DFT results

Within HSE06 with spin–orbit coupling, conduction electrons in cubic GaAs is found to have a Seebeck coefficient at 900 K (doping 1e+18 per cm³) of -370 μV/K, a Seebeck coefficient at 900 K (doping 1e+19 per cm³) of -231 μV/K and a Seebeck coefficient at 900 K (doping 1e+20 per cm³) of -179 μV/K. Within r2SCAN meta-GGA, K₂Pb(OH)₆ (R3̄, No. 148) is found to have a rms displacement along one axis at 0 K (K) of 0.064 Å, a rms displacement along one axis at 0 K (Pb) of 0.034 Å, a rms displacement along one axis at 0 K (O) of 0.069 Å and a rms displacement along one axis at 0 K (H) of 0.132 Å. Within HSE06 with spin–orbit coupling, conduction electrons in YSb₃S₆ (P2₁/m, No. 11) is found to have a Seebeck coefficient at 900 K (doping 1e+18 per cm³) of -587 μV/K, a Seebeck coefficient at 900 K (doping 1e+19 per cm³) of -389 μV/K, a Seebeck coefficient at 900 K (doping 1e+20 per cm³) of -193 μV/K and a Seebeck coefficient at 900 K (doping 1e+21 per cm³) of -56 μV/K. Conduction electrons in Y(SeO₃)F (P2₁/m, No. 11) was studied in r2SCAN with spin–orbit coupling, where its Seebeck coefficient at 900 K (doping 1e+18 per cm³) equals -736 μV/K, its Seebeck coefficient at 900 K (doping 1e+19 per cm³) equals -538 μV/K, its Seebeck coefficient at 900 K (doping 1e+20 per cm³) equals -341 μV/K and its Seebeck coefficient at 900 K (doping 1e+21 per cm³) equals -158 μV/K. Within r2SCAN meta-GGA, MnTa₂Se₄ (C2/m, No. 12) (evaluated at temperature T = 300 K) (remark: metallic, and in good metals electrons carry most of the heat; the lattice part leaves out scattering by electrons, so may be too high) is found to have a lattice thermal conductivity within one 100 nm grain (a) of 1.4 W/(m K), a lattice thermal conductivity within one 100 nm grain (b) of 3.3 W/(m K) and a lattice thermal conductivity within one 100 nm grain (c) of 2.4 W/(m K). Within r2SCAN meta-GGA, stannite CuZn₂GaSe₄ (evaluated at temperature T = 600 K) is found to have a lattice thermal conductivity of 4.2 W/(m K), an isotopically pure lattice thermal conductivity of 4.2 W/(m K), a lattice thermal conductivity in 100 nm grains of 2.5 W/(m K), a lattice thermal diffusivity of 2.3 mm²/s, an isochoric heat capacity of 1.83 MJ/(m³ K) and a heat capacity weighted anharmonic linewidth percent of frequency of 3.5. Within r2SCAN meta-GGA, AgCuIn₂Sn₂S₈ (Imm2, No. 44) is found to have a largest Pockels coefficient of 1.54 pm/V, a largest n3r of 36.6 pm/V and a largest n3r over the permittivity along the field of 2.70 pm/V. Within r2SCAN+U, FeTi₂O₅ (C2/c, No. 15) (remark: without LO-TO splitting) is found to have a highest zone-center phonon frequency of 768 cm⁻¹. Within r2SCAN meta-GGA, Ag₂InAsS₄ (P1, No. 1) (remark: signs depend on the cell's orientation) is found to have a second-harmonic coefficient (d11) of -126 pm/V, a second-harmonic coefficient (d23) of -109 pm/V, a second-harmonic coefficient (d14) of 57.5 pm/V, a second-harmonic coefficient (d13) of -56.6 pm/V, a second-harmonic coefficient (d22) of 49.0 pm/V and a second-harmonic coefficient (d31) of -46.5 pm/V. Within r2SCAN+U, mcconnellite (CuCrO₂) (evaluated at temperature T = 600 K) is found to have a lattice thermal conductivity (a) of 24 W/(m K), a lattice thermal conductivity (b) of 24 W/(m K) and a lattice thermal conductivity (c) of 31 W/(m K). CaZrN₂ (R3̄m, No. 166) was studied in r2SCAN with spin–orbit coupling (remark: The undoped crystal's own electrons and holes change the coefficient by 10 μV/K or more up to 10¹⁸ per cm³ at 900 K, and the second set's often at heavier doping and lower temperature too. Those values hang on the gap, and on giving electrons and holes the same relaxation time. r2SCAN usually makes a gap too narrow. HSE06 gives these bands a gap of 1.38 eV), where its undoped Seebeck coefficient (a, 600 K) equals -178 μV/K, its undoped Seebeck coefficient (a, 900 K) equals -154 μV/K, its undoped Seebeck coefficient (c, 600 K) equals -459 μV/K and its undoped Seebeck coefficient (c, 900 K) equals -335 μV/K. Rb₂Ni₂TeO₆ (C2/m, No. 12) was studied in r2SCAN+U, where its rms displacement along one axis at 298 K (Rb) equals 0.131 Å, its rms displacement along one axis at 298 K (Ni) equals 0.074 Å, its rms displacement along one axis at 298 K (Te) equals 0.062 Å and its rms displacement along one axis at 298 K (O) equals 0.081 Å. Li₆Si₂O₇ (P4̄2₁m, No. 113) was studied in r2SCAN meta-GGA (remark: signs depend on the cell's orientation), where its electrons' part of the Pockels coefficient (r41) equals 0.06 pm/V and its electrons' part of the Pockels coefficient (r63) equals 0.06 pm/V. SrZnHf₂N₄ (Cmcm, No. 63) was studied in r2SCAN meta-GGA, where its highest polar longitudinal frequency equals 788 cm-1. Within r2SCAN meta-GGA, CuZnV₂O₇ (C2, No. 5) is found to have a highest phonon frequency of 999 cm-1, a highest longitudinal phonon frequency at gamma of 999 cm-1, a mean phonon frequency of 384 cm-1, a Debye temperature of the mean phonon frequency of 736 K, a widest phonon gap of 85 cm-1 and a zero point energy of 71.4 meV/atom. KAlAs₂O₇ (P1̄, No. 2) was studied in r2SCAN meta-GGA, where its rms displacement at 298 K (K, a) equals 0.186 Å, its rms displacement at 298 K (K, b) equals 0.193 Å, its rms displacement at 298 K (K, c) equals 0.235 Å, its rms displacement at 298 K (Al, a) equals 0.071 Å, its rms displacement at 298 K (Al, b) equals 0.068 Å and its rms displacement at 298 K (Al, c) equals 0.075 Å.